crystal  case  functional  average AIM (Bader) charge of Sn [e]  average AIM (Bader) charge of Zr [e]  average AIM (Bader) charge of O [e]
tetragonal (P42/nmc) ZrO2 with Sn on 6.25% of the cation sites  clamped to the polar phase's (001) plane at 0% biaxial strain, in its own lowest orientation, one quasi-random Zr30Sn2O64 cell  r2SCAN+rVV10  2.58  2.69  -1.34